{"compound": "SnTaS2", "space_group": "P63/mmc, No. 194", "system": "(0001) surface", "method": "r²SCAN", "remark": "on the Sn side of (0001), next to Sn", "dissociative adsorption barrier of gas-phase H2 (r2SCAN) [eV]": 1.622, "energy of dissociatively adsorbed H2 with adjacent fragments, using the r²SCAN functional [eV]": 1.40, "r²SCAN transition state energy for dissociative chemisorption of H2 [eV]": 1.62}
{"compound": "beta-Ga2O3", "method": "r²SCAN", "volumetric mass density [g/cm^3]": 5.93, "E_coh per atom [eV/atom]": 4.93, "measured": "density = 5.88 g/cm³ (beta), cohesive energy = 4.9031 eV per atom (β, monoclinic, 0 K)"}